Simulation summary

r2SCAN+rVV10 gives monoclinic SmPaSe4 in C2/m a first-neighbor distance r(Pa–Se) of 2.73 Å and a first-neighbor distance r(Sm–Se) of 2.90 Å. DFT-r2SCAN predicts that La6Pt5Cu in P-1 has a first-neighbor distance r(La–Pt) of 2.89 Å and a first-neighbor distance r(La–Cu) of 3.03 Å.